Simulation summary

Pd2Pt3Te (C2/m, monoclinic) / optB88-vdW (remark: doubtful: the average over energy may be far from the value at the Fermi level itself, and can even change the other way) / density of states within about 0.4 eV of the Fermi level: 0.719 states/eV per atom
MgAg2GeO4 (I-4), (100) surface, 5.0 Å film / PBEsol / mean distance to the nearest neighbour: 1.881 Å / distance between the film's outermost nuclei: 4.148 Å / shortest distance between two atoms: 1.720 Å
Ga3In3Se4Te2 (Cm, monoclinic) / r2SCAN+D3(BJ) / hole mass (harmonic mean over directions): 0.273 m_e
Ge2Sn (I41/amd, tetragonal), (001) facet, H-passivated thin film, t = 4.5 Å / HISS (remark: doubtful: this k-mesh is coarse for a metal) / ionization energy: 5.82 eV
AuLiP2 (C2/m, monoclinic) / r2SCAN+SOC / theoretical widest gap near the Fermi level: 0.442 eV / theoretical gap between filled and empty levels: 0.442 eV
Cl8NSc5 (C2/m, monoclinic), neutral Vac_Sc (12-fold site), 28-atom supercell / r2SCAN (remark: doubtful: the result may have an error that comes from the set-up or the analysis) / mean outward shift of the defect site's first shell of neighbours: 0.248 Å
AuCaGa (Imm2, orthorhombic), (100) facet, d_slab = 4.5 Å / r2SCAN / mean distance to the nearest neighbour: 2.752 Å / distance between the film's outermost nuclei: 2.599 Å / shortest distance between two atoms: 2.603 Å
Br4Cl2TeTl2 (C2/m, monoclinic) / r2SCAN / theoretical smallest direct gap: 2.592 eV
CdGe2O6Sn (C2/c, monoclinic), (001) facet, d_slab = 10.5 Å / BLYP / ionization energy: 5.49 eV
K3InBr4 (I4/mmm) / HSE06 / theoretical widest gap near the Fermi level: 3.194 eV / theoretical gap between filled and empty levels: 3.194 eV
GaGePt (F-43m, cubic), (110) facet, d_slab = 8.4 Å / optB86b-vdW (remark: doubtful: it includes the strain energy of another functional's geometry) / surface energy: 1.14 J/m2
InAlSe3, neutral Se vacancy (next to 1 Al) in a sheet, 45-atom cell / MS1 (remark: doubtful) / ionization energy: 6.29 eV
B2 MnPd (Pm-3m), Fe substituting for Mn, 1 in 16 / r2SCAN / substitution energy: 1.00 eV
FePt3 (I4/mmm), (100) surface, 3.9 Å film / PBEsol / density of states within about 0.2 eV of the Fermi level: 1.196 states/eV per atom / spin polarisation near the Fermi level: -39.17 % / largest spin moment on one atom: 3.261 μB
Pt3SSe4Te (P3m1, trigonal), neutral Vac_S, 36-atom host supercell, chemical potentials taken from the elemental phases / rVV10 / formation energy: 1.42 eV
La3RuIn (P63/mmc), (10-10) surface, 6.5 Å film / BLYP (remark: doubtful: it includes the strain energy of another functional's geometry) / surface energy: 0.51 J/m2
InLa2Zn (P4/mmm, tetragonal) / HSE12 / density of states within about 0.2 eV of the Fermi level: 0.527 states/eV per atom / mean Fermi velocity: 4.125 10⁵ m/s
CuInBrI3 (P1), Ga substituting for In, 1 in 5 / PET-OMat-S (machine-learned potential) / substitution energy: 0.02 eV
NaBaAgSnSe4 (I-4), (100) surface, 14.8 Å film / PBEsol / electron affinity: 4.25 eV
β-Al2TiO5 (Cmcm), S substituting for O (next to 2 Al and 1 Ti), 1 in 30 / LDA (remark: doubtful: it includes the strain energy of another functional's geometry) / substitution energy: 5.41 eV
Cu4MnTe2Se2 (C2) / TM / theoretical band gap: 0.00 eV
GeSi3TaW (P4mm, tetragonal), Nb_W, substituted fraction x = 1/4 / PBEsol / substitution energy: -0.66 eV
CoCu3Ru3Ti5 (P4mm, tetragonal), neutral Vac_Ru (site 2 of 3), 48-atom host supercell, chemical potentials taken from the elemental phases / MACE-MPA-0 (machine-learned potential) / formation energy: 1.66 eV
Au4Mg3Y2 (P-3m1, trigonal) / MS0 / density of states within about 0.2 eV of the Fermi level: 0.527 states/eV per atom